DFT results

amorphous InGaZnO4, O atom (neighbours Ga at 1.84 Å (which has 4 O), Zn at 1.99 Å (4 O), In at 2.16 Å (5 O); 2.35 Å from the defect) at an O vacancy holding one H (charge +1; as H on metal; the missing O was bonded to 1 In, 1 Ga and 2 Zn; nearest metals Zn at 2.1 Å, Ga at 2.1 Å, In at 2.1 Å, Zn at 2.3 Å and Zn at 3.3 Å) by r2SCAN meta-GGA (remark: such values missed their lab check; a learned potential made the glass; the sign means little, as η is near 1) -> oxygen-17 quadrupolar coupling C_Q 4.87 MHz, electric field gradient asymmetry parameter 0.84